LAK on r²SCAN geometries predicts that Ga-site-doped InGaZnO4 (R3m, Ce/(Ce + Ga) = 6.25 at.%, N_Ce = 7.7×10²⁰ cm⁻³) (crystalline, separate Ga and Zn layers, periodic dopants (q = 0), undoped r2SCAN cell, w/o SOC) (remark: not checked against measurements; its carriers are neither clearly free nor bound) has a mean energy of the minority-spin Ce f level in the conduction band (above the valence band edge) of 4.35 eV, a bottom of the minority-spin Ce f level in the conduction band (above the valence band edge) of 4.08 eV, a top of the minority-spin Ce f level in the conduction band (above the valence band edge) of 5.10 eV, a filling of the minority-spin Ce f level in the conduction band of 0.0 % and a share on Ce of the minority-spin Ce f level in the conduction band of 86 %.
optB88-vdW on rev-vdW-DF2 geometries predicts that an ordered monolayer of the alkyne C8H6 (R-C≡CH → RCC* + ½ H2, R = phenyl) on bare Au(111) (3.92 molecules per nm², 2 per cell) (remark: this kind of calculation missed its lab check; such changes were mostly too negative; noisy by about 0.05 eV; without the herringbone reconstruction) has an overlayer-induced change in work function ΔW of -1.75 eV.
r2SCAN meta-GGA predicts that C on O's site next to La on Hf's site in monoclinic HfO2 (space group P21/c) (on the O site with 3 Hf neighbours at a mean 2.08 Å, net spin 2 μB at charge +1 and 1 μB at charge 0, in a metastable form at charge 0) (remark: it has rearranged away from the named sites; one charge is never the lowest (negative U)) has a configuration coordinate displacement ΔQ for the +1/0 transition of 3.33 amu^½ Å and a max. atomic displacement, +1/0 of 0.17 Å.
r²SCAN+rVV10 predicts that a ferroelectric Pca2_1 Hf0.5Zr0.5O2(001) film sandwiched between Ti-terminated TiN(111) electrodes under short-circuit conditions (8 cation planes thick, ordered alloy, rock-salt TiN strained to fit the film, abrupt single-domain model, polarization counted from cubic fluorite, polarized from bottom to top, with one added O atom in the top electrode, one per 79 Å², neutral cell, planes counted from the interface that the polarization points away from) (remark: not checked against measurements; an electrode reconstructed; the defect may be spread over several sites; the film became distorted at an interface) has a mean net Bader charge on the cations of cation layer 1 of 2.19 e, a mean net Bader charge on the cations of cation layer 2 of 2.67 e, a mean net Bader charge on the cations of cation layer 3 of 2.67 e, a mean net Bader charge on the cations of cation layer 4 of 2.67 e, a mean net Bader charge on the cations of cation layer 5 of 2.67 e and a mean net Bader charge on the cations of cation layer 6 of 2.64 e.
r²SCAN+rVV10 gives single-layer ZrSe2 stacked on polar single-layer Al2Se3 with the α-In2Se3 structure (1x1 on 1x1, misfit strain in the polar layer, its P away from ZrSe2, 6-coordinate side at the interface) (remark: not checked against measurements) a Γ-point valence band edge referenced to the upper vacuum level of -6.012 eV, a layer-projected weight of the valence band maximum (VBM) on layer 1 from the bottom of 0.00 %, a layer-projected weight of the valence band maximum (VBM) on layer 2 from the bottom of 100 %, an E_CBM at M w.r.t. the vacuum above the top surface of -5.192 eV, a fraction of the CBM probability density in layer 1 from the bottom of 4 % and a fraction of the CBM probability density in layer 2 from the bottom of 96 %.
DD-r²SCAN gives Sc on Y's site in cubic Y2O3 (space group Ia-3) (on the Y site with 6 O neighbours at a mean 2.28 Å, net spin 0 μB at charge 0 and 1 μB at charge -1) (remark: the host itself traps this carrier about as well) an acceptor ionization energy (0/−) of 6.16 eV and an Ec − ε(0/−) of 0.65 eV.
G0W0@ωB97X-D3(BJ)//ωB97X-D3(BJ) predicts that gaseous Ru(C4H6) (name: (butadiene)ruthenium) (remark: not checked against measurements) has an ionisation energy of occupied level 13, counted from the highest, degenerate levels grouped of 22.4 eV and an ionisation energy of occupied level 14, counted from the highest, degenerate levels grouped of 25.0 eV.
r²SCAN-D4//ωB97X-D3(BJ) predicts that the gas-phase dissociative ionization e⁻ + GaH2(hmds) → GaH(hmds)⁺ + H + 2 e⁻ (hmds: bis(trimethylsilyl)amido) (remark: not checked against measurements) has a 0 K thermochemical limit for the reaction of 9.14 eV.
ωB97M-V/C-PCM//B3LYP-D4 gives the splitting of the silicon–chlorine bond of Si(SiH3)3–Cl (a cluster mimicking silicon etched with a halogen) by HF2⁻ in water (with 2 extra explicit water molecules and 1 M etchant, via an associative route) (remark: this method missed its lab check; rough, as its top isn't a saddle) a free energy of activation ΔG_act (25 °C, max. rise from reactants or any prior minimum) of 18.7 kJ mol⁻¹ and a per-bond log10 TST rate (rate in s⁻¹) for 1 M etchant at T = 25 °C of 9.5.
PW6B95-D3(BJ)//ωB97X-D3(BJ) predicts that the product complex of the gas-phase ligand exchange In(C2H5)2(CH3) + Zn(C2H5)2 → In(C2H5)3 + Zn(C2H5)(CH3) (singlet) (remark: not checked against measurements) has a relative enthalpy ΔH at 298 K (isolated reactants taken as zero) of -35.5 kJ mol⁻¹.
r²SCAN+rVV10//rev-vdW-DF2 predicts that the reaction Cu(Me-amd)* → Cu* + Me-amd* on Al/Cu-terminated η2-CuAl(001) (axes b < c < a) (Me-amd: N,N'-dimethylacetamidinate) (remark: this method puts whole depositions too far uphill) has a ΔE of reaction with adsorbates at infinite separation of -0.12 eV.
HSE06 on r²SCAN+rVV10 geometries gives a slab model of the orthorhombic Pca21 ZrO2 (010) surface (free-standing, 6 cation layers) (c as the polar axis, uptake of 2 NH3 per surface in a 27 Å² cell) (remark: this method missed its lab check; sensitive to the arrangement of H; the k-mesh can miss a band edge) an ionisation energy from the bulk band edge (mean of both faces) of 5.22 eV.
HSE06-D3(BJ) on r²SCAN+rVV10 geometries gives an antiparallel MgCl2/GaS heterobilayer with AbbA BaC stacking (MgCl2 on top) (stacking listed bottom to top, anions in uppercase, layers strained to a common in-plane lattice constant) (remark: not checked against measurements) a potential step ΔV (upper minus lower vacuum) of 76.0 mV.
BEEF-vdW on rev-vdW-DF2 geometries gives an ordered monolayer of the thiol C12H23F3S (R-SH → RS* + ½ H2, R = 12,12,12-trifluorododecyl) on clean Al(111) (4.15 molecules per square nanometre, with 2 in the computational cell) (remark: not checked against measurements; a thicker slab binds a little more weakly) a ΔE_rxn per molecule (vs uncoated surface + gas, negative if favourable) of -1.89 eV.
HSE06 ΔSCF on r²SCAN+rVV10 geometries gives a surface O atom (bonded to 2 Ti, and to Mo of the adsorbate; 0.1 Å above the adsorbate-free surface's top heavy atom) beside intact adsorbed MoOCl4 on clean anatase TiO2(101) (θ = 0.86 nm⁻²) (remark: its lab check passed, but had no case like this; partly dissociated, with a bond stretched by over 18%; at best metastable, as a reacted form is lower) an O 1s binding energy (referenced to the vacuum level of the adsorbate-free surface, calibrated to one measured line) of 536.54 eV and a binding energy offset of the oxygen 1s photoemission peak from the substrate's own peak of 0.90 eV.
optB88-vdW//rev-vdW-DF2 gives the reaction SiCH3* → CH3* + Si* on Si-terminated HfSi(210) (axes b < c < a) (remark: not checked against measurements) a ΔE of reaction with adsorbates at infinite separation of 0.23 eV.
B2GP-PLYP-D3(BJ)//ωB97X-D3(BJ) predicts that the gas-phase dissociative electron attachment e⁻ + BMe2(tBu) → BMe2⁻ + tBu (remark: not checked against measurements) has a 0 K thermochemical limit for the reaction of 3.93 eV.
LAK on r²SCAN geometries predicts that an O atom (bonded to 4 Zn; 3.75 Å from the defect) at interstitial H (charge -1; as a hydroxyl; nearest metals Zn at 2.3 Å, Zn at 2.3 Å, Zn at 2.4 Å, Zn at 2.4 Å and Zn at 2.5 Å) in non-crystalline Ga-Zn oxide of metal composition Ga:Zn = 1:5 (remark: such values missed their lab check; a learned potential made the glass; it may ionize in a larger cell; metals trap two of the electrons, and in HSE06 such forms are almost never as stable as charge +1; includes a lasting rearrangement of the glass; the sign means little, as η is near 1) has a ¹⁷O NMR quadrupolar coupling parameter C_Q of -1.01 MHz.
HSE06 on r²SCAN geometries predicts that an O atom (bonded to 4 Zn; 3.20 Å from the defect) at interstitial H (charge -1; as H on metal; nearest metals Zn at 1.6 Å, Zn at 1.7 Å, Zn at 2.8 Å, Zn at 3.1 Å and Zn at 3.2 Å) in non-crystalline In-Zn oxide of metal composition In:Zn = 1:3 (remark: such values missed their lab check; a learned potential made the glass; usually not the lowest form at this charge; includes a lasting rearrangement of the glass; the sign means little, as η is near 1) has a ¹⁷O NMR quadrupolar coupling parameter C_Q of -3.11 MHz.
DFT-LDA predicts that anatase TiO2 with 2 Mg for Ti and 4 Sb for Ti in 12 formula units (lowest arrangement found, stress-free, space group P-1, the ideal anatase cell's axes a ≤ b) (remark: not checked against measurements) has a cell length a of 3.817 Å, a cell length b of 3.827 Å, a length of lattice vector c of 9.683 Å, a volume per formula unit of 35.37 Å3 and a maximum deviation of the cell angles from 90° of 0.2 degrees.
r2SCAN meta-GGA gives the magnesium-magnesium pair (Mg_Si–Mg_Si) in 4H-SiC (one Si(h) and one Si(k) site, total magnetic moment 5 μB in charge state +1 and 4 μB in charge state 0, metastable configuration for charge 0) (remark: the spin is unsure; one charge would lose its carrier to a band; such energies were too low in their lab check) a classical (Franck-Condon) emission energy for radiative electron capture at charge +1 of 2.46 eV and a vertical optical transition energy for hole ionization at q = +1 of 0.15 eV.
PBEsol ΔSCF on r²SCAN geometries gives the chlorine-rhenium pair (Cl_Se–Re_W) in 2H-WSe2 (2H polytype, at the measured lattice, charge 0, atom: Cl with 2 W at 2.50 Å, 2 Se at 3.05 Å and 1 Re at 3.15 Å, part of the defect) (remark: such values missed their lab check, which had only other elements) a ΔEB(Cl 2p) relative to Cl_Se (q = +1) of -1.95 eV.
r²SCAN on HSE06 geometries gives the magnesium-magnesium pair (Mg_Al–Mg_Al) in 2H-AlN (charge -1, spin 1/2, about Cs symmetry, nucleus: N with 3 Al at 1.84 to 1.87 Å and 1 Mg at 2.01 Å, 3.23 Å from the atom with the most spin, mean of 2 alike) a ¹⁴N quadrupole coupling constant e²qQ/h of -0.43 MHz and a local spin population from Voronoi analysis of 0.048 electrons.
transition-state theory with Eckart tunneling on r²SCAN-D4//ωB97X-D3(BJ) predicts that the protolysis CrO2Cl2 + (CH3)2NNH2 → CrO2(CH3N(CH3)NH)Cl + HCl (gas phase) (remark: the same calculation in ωB97M-V missed its lab check on rates; part of the path wasn't followed, so the barrier may be higher) has a log10 of the high-pressure-limit rate constant (cm³ molecule⁻¹ s⁻¹) at 100 °C of -17.7, a log10 of the high-pressure-limit rate constant (cm³ molecule⁻¹ s⁻¹) at 200 °C of -17.3, a log10 of the high-pressure-limit rate constant (cm³ molecule⁻¹ s⁻¹) at 300 °C of -17.0 and a log10 of the high-pressure-limit rate constant (cm³ molecule⁻¹ s⁻¹) at 400 °C of -16.7.
r2SCAN meta-GGA gives the hydrogen-hydrogen pair (H_i–H_i) in romarchite (SnO) (charge 0, C4v symmetry, local vibrational mode: the 2nd highest of 3, mainly a rattling of the whole H2 molecule) (remark: rough, as the stretch pulls hard on its neighbours) a harmonic vibrational frequency of 854 cm^-1 and a harmonic LVM frequency ω after D substitution of both H atoms in the defect of 612 cm^-1.
rev-vdW-DF2 predicts that an ordered monolayer of the thiol C18H38S (R-SH → RS* + ½ H2, R = octadecyl) on bare Ru(0001) (remark: not checked against measurements; a small difference, which magnifies errors) has a ΔE_rxn per additional molecule for a coverage change from 3.97 to 4.54 nm⁻² (exothermic if negative) of -3.7 eV and a ΔE_rxn per additional molecule for a coverage change from 4.54 to 5.29 nm⁻² (exothermic if negative) of -2.9 eV.
rev-vdW-DF2 on r²SCAN+rVV10 geometries predicts that one S atom on isolated single-layer graphene with a 6-atom vacancy of one ring (in the landing configuration) has a largest antiparallel local magnetic moment (magnitude, within the PAW sphere) of 0.51 μB and a maximum local moment magnitude, PAW-sphere integrated of 0.51 μB.
rev-vdW-DF2 gives HCl adsorbed on Si-terminated PtSi(011) (b < a < c) precovered with 10.1 Si nm⁻² (1.58 nm² surface supercell) a net Bader charge of the adsorbate of -0.12 e, a ΔWF on adsorption of 0.20 eV and a highest adsorbate normal-mode frequency (harmonic approximation) of 2023 cm^-1.
optB88-vdW//rev-vdW-DF2 predicts that adsorbed CH2OH on Ir(211) with preadsorbed CH2CHCH2 at 1.8 per nm² (1.09 nm² surface supercell) (remark: the same calculation in rev-vdW-DF2 missed its lab check on clean surfaces) has an E_form (ref. CH4(g), H2O(g), H2(g)) of 0.39 eV.
harmonic transition-state theory on rev-vdW-DF2 gives the reaction Cu(CH3N(CH3)CH2C(CH3)O)(dmap)* → Cu(dmap)* + CH3N(CH3)CH2C(CH3)O* on Al/Cu-terminated θ-CuAl2(101) (dmap: 1-dimethylamino-2-propoxide) (remark: this method missed its lab check on barriers) a log10 of the reverse rate coefficient in s⁻¹ per surface site at 300 °C, for unit coverages of the reacting species of -2.0.
HSE06 hybrid DFT gives the aluminum-vacancy pair (Al_Ga–V_N) in wurtzite GaN (space group P63mc) (total magnetic moment 0 μB for q = +3 and 1 μB for q = +2) (remark: one charge is never the lowest (negative U); the pair isn't bound at some charges; such values missed their lab check) a relaxation energy in charge state +3, from the equilibrium geometry of charge state +2 of 0.92 eV, a Huang–Rhys S of the final charge state +3 after a vertical transition at the geometry of charge state +2 of 39, an effective vibrational quantum ħΩ at charge +3 along the generalized coordinate Q between charge states +3 and +2 of 21 meV, a relaxation energy in charge state +2, from the equilibrium geometry of charge state +3 of 1.03 eV, a Huang–Rhys S of the final charge state +2 after a vertical transition at the geometry of charge state +3 of 40 and an effective vibrational quantum ħΩ at charge +2 along the generalized coordinate Q between charge states +3 and +2 of 23 meV.
PBEsol ΔSCF on HSE06 geometries gives a Hf atom (bonded to 5 O at 1.97 to 2.29 Å; 1.9 Å from the defect's centre; 1.1 Å into the monoclinic HfO2 from the interface) at an O vacancy (charge +1; spin moment 1 μB; 0.7 Å into the monoclinic HfO2 from the interface) in a stack of HfO2 (monoclinic, (001) orientation) on SiO2 (amorphous) (remark: atoms' shifts narrowly missed their lab check; one small model of the interface; the mean of any spin-split line; the frozen core made Hf's shifts 21% too large in test molecules) a Hf 4f core-level shift relative to the mean binding energy inside the defect-free monoclinic HfO2 of 0.24 eV.